Computed values

gaseous SiH3(NEtMe), name: (ethylmethylamino)silane by binary-encounter-Bethe (BEB) theory on Hartree-Fock orbitals with an ωB97M-V threshold (remark: this method missed its lab check) => maximum total electron ionization cross section σ_max 14.4 Å²
gaseous Ga(tBu), name: (tert-butyl)gallium by binary-encounter-Bethe (BEB) theory on G0W0 levels//ωB97X-D3(BJ) (remark: this method missed its lab check) => maximum total electron ionization cross section σ_max 15.9 Å²
gaseous Ge(SiH3)4, name: tetrakis(silyl)germane by binary-encounter-Bethe (BEB) theory on Hartree-Fock orbitals with an ωB97M-V threshold (remark: this method missed its lab check) => maximum total electron ionization cross section σ_max 21.7 Å²
gaseous ZrCl(NH2)3, name: triamidochlorozirconium by binary-encounter-Bethe (BEB) theory on G0W0 levels//ωB97X-D3(BJ) (remark: not checked against measurements) => maximum total electron ionization cross section σ_max 17.1 Å², electron energy E_max at peak ionization cross section 72 eV
gaseous ZnCl(OtBu), name: (tert-butoxo)chlorozinc by binary-encounter-Bethe (BEB) theory on G0W0 levels//ωB97X-D3(BJ) (remark: this method missed its lab check) => maximum total electron ionization cross section σ_max 19.0 Å²
gaseous BH2I, name: iodoborane by binary-encounter-Bethe (BEB) theory on G0W0 levels//ωB97X-D3(BJ) (remark: this method missed its lab check) => maximum total electron ionization cross section σ_max 8.24 Å²
gaseous HfF(OH)2, name: fluorodihydroxohafnium by binary-encounter-Bethe (BEB) theory on G0W0 levels//ωB97X-D3(BJ) (remark: not checked against measurements) => maximum total electron ionization cross section σ_max 10.0 Å², electron energy E_max at peak ionization cross section 87 eV
gaseous ZrH2, name: zirconium dihydride by binary-encounter-Bethe (BEB) theory on G0W0 levels//ωB97X-D3(BJ) (remark: not checked against measurements) => maximum total electron ionization cross section σ_max 7.71 Å², electron energy E_max at peak ionization cross section 52 eV
gaseous TeH(SiH3), name: hydrido(silyl)tellurium by binary-encounter-Bethe (BEB) theory on Hartree-Fock orbitals with an ωB97M-V threshold (remark: this method missed its lab check) => maximum total electron ionization cross section σ_max 10.2 Å²
gaseous IrCp(vtms)(CO), name: carbonyl(cyclopentadienyl)(vinyltrimethylsilane)iridium by binary-encounter-Bethe (BEB) theory on Hartree-Fock orbitals with an ωB97M-V threshold (remark: not checked against measurements) => maximum total electron ionization cross section σ_max 35.1 Å², electron energy E_max at peak ionization cross section 76 eV
gaseous SiH3I, name: iodosilane by binary-encounter-Bethe (BEB) theory on Hartree-Fock orbitals with an ωB97M-V threshold (remark: this method missed its lab check) => maximum total electron ionization cross section σ_max 9.89 Å²
gaseous GaMe2(CH2tBu), name: dimethyl(neopentyl)gallium by binary-encounter-Bethe (BEB) theory on Hartree-Fock orbitals with an ωB97M-V threshold (remark: this method missed its lab check) => maximum total electron ionization cross section σ_max 22.3 Å²